DFT results

Within rev-vdW-DF2, one more CO adsorbate on a Ru(10-15) slab preloaded with 8.9 CO per nm² (1.35 nm² cell) (remark: the layer rearranges into a higher form than its reference, and a lower one may exist; the search may have missed a lower arrangement of the layer) is found to have a shortest C-Ru distance (adsorbate C, surface Ru) of 2.06 angstrom, a shortest O-Ru distance (adsorbate O, surface Ru) of 2.27 angstrom and a C-O bond length of the adsorbed species of 1.29 angstrom.